Computed values

crystal; symmetry; case; method; remark; result; expt.
Y4Au3Zn; P4/mmm; -; HSEsol; -; density of electronic states g(E) within roughly 0.4 eV on either side of the Fermi level 0.475 states/eV per atom; -
ZrSn4S4Se6; P3m1, No. 156; neutral missing Se atom (VSe) (site 5 of 6), 45-atom cell, μ_i = μ_i(pure element); r2SCAN+rVV10; -; defect formation enthalpy ΔH_f 3.3 eV; -
Mg2PtPd; Cmmm; -; DFT-r2SCAN; -; density of electronic states g(E) within roughly 0.4 eV on either side of the Fermi level 0.229 states/eV per atom; -
Hf3Mn2Pd; P4/mmm, No. 123; -; SevenNet-l3i5 (machine-learned potential); -; min. optical phonon freq. at Γ (imag. as negative) 33.84 cm^-1; -
AgFeI4; I-4, No. 82; -; WC; not the ground state; largest single-site spin moment (m_max) 3.414 Bohr magnetons; -
GaGeSb; P-3m1; neutral Sb vacancy, 24-atom cell, from the pure elements; DFT-HSE06; doubtful: it includes the strain energy of another functional's geometry; defect formation enthalpy ΔH_f 2.5 eV; -
alpha-PbO2-type GeO2; Pbcn, No. 60; -; LAK; -; "strong-absorption edge at α = 10 × 10⁴ cm⁻¹ 5.797 eV; R(589 nm) 10.47 %; RI at 589 nm 1.957; absorption index k at 589 nm 0.000; RI at 193 nm 2.222; absorption index k at 193 nm 0.258"; GeO2 (quartz, P3121): refractive index = 1.735
NaPrS2; Fddd, No. 70; -; DFT-HSE06; -; net spin moment 0.5 μB/atom; -
AgGaSTe; Cc, No. 9; -; DFT-HSE06; -; calculated direct gap E_g,dir 1.571 eV; -
Hf2Ta3; -; (001)-oriented slab, parent-cubic {433} orientation, with a thickness of about 9 Å; DFT-r2SCAN; -; electron work function 3.4 eV; -
Ni3B(100) surface; Cmcm, No. 63; 6.8 Å thick layer; DFT-PBEsol; -; γ_surf 2.9 J m⁻²; -
TiNbWN3; P3m1; neutral Nb-on-Ti antisite, 24-atom cell, from the pure elements; DFT-r2SCAN; -; defect formation enthalpy ΔH_f 0.8 eV; -
BaPb2F5I; P4/nmm, No. 129; -; DFT-r2SCAN; -; "calculated largest spacing between adjacent energy levels near the Fermi level 3.417 eV; calculated energy gap between occupied and unoccupied states 3.417 eV"; -
FePt2Ni8; -; (100) film, about 12 Å thick (on the ordered crystal's own axes), with Co for the outermost Pt; DFT-HSE06; -; "density of electronic states g(E) within roughly 0.2 eV on either side of the Fermi level 0.240 states/eV per atom; DOS spin polarization near E_F -14.85 %; largest single-site spin moment (m_max) 3.418 Bohr magnetons"; -
In2Ga2N3As(11-20) surface; P3m1, No. 156; 3.5 Å thick layer; SevenNet-0 (machine-learned potential); -; γ_surf 0.4 J m⁻²; -
RhPt2; -; (001)-oriented slab, t ≈ 12 Å, outermost Pt atoms replaced with Pd; DFT-PBEsol; -; density of electronic states g(E) within roughly 0.2 eV on either side of the Fermi level 1.797 states/eV per atom; -
ZrS2I2; C2/m, No. 12; isolated sheet, 4L; HSE06+D3; -; "avg. NN distance r_NN 2.508 Å; out-of-plane distance between the outermost atoms 25.57 Å; average layer spacing d_avg 7.206 Å"; -
CaBiO2I; Cmcm, No. 63; -; DFT-PBEsol; -; conduction-band effective mass 0.60 m0; -
PdAl4Si(11-20) surface; R-3m, No. 166; 8.5 Å thick layer; DFT-HSE06; doubtful: it includes the strain energy of another functional's geometry; γ_surf 1.1 J m⁻²; -
Sc2RhGa3; P63/mmc; Cd substituting for Ga, 1 in 18; DFT-r2SCAN; -; "unit-cell edge length a 5.267 Å; cell parameter along the c axis 8.377 Å; mean dopant-site bond length (CN = 12) 2.880 Å; relative variation of the volume per atom 1.073 %"; -
La4Cu3S4O4; Fmm2, No. 42; neutral missing O atom (VO) (site 1 of 2), 30-atom host supercell; DFT-HSE06; -; density of electronic states g(E) within roughly 0.4 eV on either side of the Fermi level 0.000 states/eV per atom; -
MgZrPtPd; F-43m; (110) surface, 11.4 Å film; DFT-r2SCAN; -; electron work function 4.0 eV; -
Au3CuIn; P21/c; (001) surface, 8.3 Å film; DFT-HSE06; -; calculated energy gap 0.0 eV; -
VPt4S3Se7; Cm, No. 8; isolated sheet, number of layers: 1; DFT-r2SCAN; -; net spin moment 0.1 μB/atom; -